First-principles data

compound, case, method, remark, E_mix (reference: Nb3SnS8 and Nb3SnSe8 sheets of the same type) [meV per atom]
Nb3SnSe5S3, ultrathin sheet, PET-OMat-S (machine-learned potential), doubtful: the cell and its end members may not have kept one structure, 5.193